Simulation summary

Formula; Space group; System; Theory; Remark; Result; experimental value
orthorhombic potassium cyanide; Pmmn; +2.25% shear deformation between [001] and [100]; PET-OMat-S+D3(BJ) (machine-learned potential); -; "elastic strain energy 0.291 meV/atom; shear component of the stress tensor 0.144 GPa"; -
Cs2O; P42/mnm; -; PBEsol; doubtful: the gap is so narrow that the bands may be crossed or inverted; computed band gap Eg 0.06 eV; Cs2O (R-3m): band gap 2.0 eV (approximate)